First-principles data

tetragonal KNbO3(001) film (space group P4mm) between two short-circuited SrO-terminated SrNbO3(001) electrodes, 17 cation planes thick, ending in NbO2, cubic perovskite SrNbO3 strained to fit the film, started as one domain, polarity named as it started / r2SCAN+rVV10 (remark: not checked against measurements; the film split into two opposed domains, so its polarization and field are only means) / perpendicular strain ε⊥ at the centre of the film, measured from bulk with the same in-plane lattice: -0.8 %
a shorted capacitor of tetragonal (P4mm) PbTiO3 (001) between Cu(001) electrodes, 17 cation planes thick, ending in TiO2, fcc Cu strained to fit the film, abrupt single-domain model / r2SCAN+rVV10 (remark: not checked against measurements; the electrode is strained by up to 8.7%) / perpendicular strain ε⊥ at the centre of the film, measured from bulk with the same in-plane lattice: -2.7 %